DFT results

Mo (space group Im-3m, no. 229), freestanding 1.18-nm-thick (111)-oriented thin film, 13 atomic planes, ordered array of 5.8 Cl adatoms per nm² on the upper surface, at 300 K, current flow in the [10-1] direction by RPBE on rescaled r2SCAN geometries (remark: not checked against measurements) -> ballistic conductance per unit width 6.45 G₀/nm, ballistic conductance per unit cross-sectional area 0.420 ×10¹⁵ S/m², ballistic G/A as a fraction of the bulk value 0.359, conductivity ratio σ/σ_bulk assuming equal, constant relaxation times 0.112, ballistic conductance normalized to the clean-film value in the same crystallographic direction 0.830
a shorted capacitor of wurtzite ZnO (0001) between Re(0001) electrodes, 8 cation planes thick, hcp Re strained to fit the film, single domain, planes counted from the interface that the polarization points away from by r2SCAN+rVV10 (remark: not checked against measurements; an interface reacted) -> N(EF) in cation plane 7 0.0092 per eV per cation, N(EF) in cation plane 8 0.043 per eV per cation
bare θ-TaN(0001), ending in Ta, ordered monolayer of the carboxylic acid C7H6O2 (R-COOH → RCOO* + ½ H2, R = phenyl) by r2SCAN+rVV10 on rev-vdW-DF2 geometries (remark: this kind of calculation missed its lab check; at one density or more, a carboxylate has bent over, and binds through its carbon too; at one density or more, a packing with broken molecules is lower, so the layer may not last; at one density or more, a ring has leant over, and binds through its carbons) -> packing density with the lowest energy per molecule among 3.36, 3.84 and 4.48 3.36 molecules/nm²
SiCl adsorbed on Ru/Si-terminated CsCl-type RuSi(110) precovered with 14.4 Si per nm², 0.97 nm² cell by r2SCAN+rVV10//rev-vdW-DF2 (remark: the same calculation in rev-vdW-DF2 missed its lab check on clean surfaces; the surface itself rearranges; an adsorbed state may be short-lived) -> formation energy E_f with respect to gaseous SiH4, HCl and H2 -1.15 eV, ΔΔE_ads vs. clean surface (positive = weaker binding) 0.43 eV
clean monoclinic ZrO2(-111) slab, intact adsorbed Zr(NEtMe)4, surface concentration Γ = 0.75 nm⁻² by r2SCAN on r2SCAN+rVV10 geometries -> E_vac(with adsorbate) − E_vac(without adsorbate) -0.62 eV
AlN(0001), with OH on three in four of the top Al atoms and H2O on the rest, surface O atom (bonded to H and Al; accepting an H bond from O; level with the adsorbate-free surface's top heavy atom; one of 2 alike) beside reacted Hf(NMe2)4 (turned into C8H26HfN4 (with H2 from the slab, on O)), coverage 1.00 per nm² by HSE06 ΔSCF on r2SCAN+rVV10 geometries (remark: its lab check passed, but had no case like this; the slab has an unscreened polarization field; the surface is metastable, as it has a lower form; the slab's own field lowers the top's lines by roughly 0.55 eV against the substrate's; other products may be lower) -> O 1s binding energy (referenced to the vacuum level of the adsorbate-free surface, calibrated to one measured line) 535.95 eV
the reaction SiCl2* → SiCl* + Cl* on Si-terminated Mo3Si(110) precovered with 8.9 C per nm², 1.35 nm² cell by r2SCAN+rVV10//rev-vdW-DF2 (remark: the same calculation in rev-vdW-DF2 missed its lab check on clean surfaces' barriers; the saddle has no imaginary mode on a rigid slab; the surface itself rearranges; may include a further rebuilding of the surface; any barrier to entering the layer is left out) -> transition-state energy referenced to the vapor-phase reactant -1.64 eV
amorphous indium-zinc oxide (1:1 In:Zn), O atom (neighbours Zn at 1.93 Å (which has 4 O), In at 2.03 Å (4 O), Zn at 2.05 Å (5 O), Zn at 2.08 Å (4 O); 2.42 Å from the defect) at an O vacancy (charge +2; the missing O was bonded to 2 In and 2 Zn; nearest metals In at 2.4 Å, In at 2.7 Å, Zn at 2.7 Å, Zn at 2.7 Å and Zn at 2.7 Å) by r2SCAN with half a core hole (remark: such values missed their lab check; a learned potential made the glass) -> O K-edge XAS onset shift vs. the same atom in the defect-free structure -0.17 eV, O K-edge absorption centroid shift relative to the same atom without the defect -0.39 eV